First-principles data

Co (cobalt) (P6₃/mmc, No. 194), (11-20)[0001] shear loading, all other σij = 0 / RPBE (remark: not checked against measurements; in PBEsol an instability sets in before the peak) / engineering shear strain at peak shear stress 15 %
Ru (P63/mmc), in shear on (11-20) along [0001], other stresses relaxed / RPBE (remark: not checked against measurements; in r2SCAN an instability sets in before the peak) / engineering shear strain at peak shear stress 17.5 %
TiAl (titanium aluminide) (P4/mmm, No. 123), L1₀ structure, shear on the (111) plane in the [1-10] direction, all other stress components relaxed / r2SCAN meta-GGA (remark: not checked against measurements; run without spin, though a magnetic state lies lower at the highest stress) / engineering shear strain at peak shear stress 21 %
CuZn (Pm-3m), in shear on (112) along [-1-11], other stresses relaxed / RPBE (remark: not checked against measurements; so low a stress is rough, and there may be a later peak; the crystal gives way abruptly) / engineering shear strain at peak shear stress 4.9 %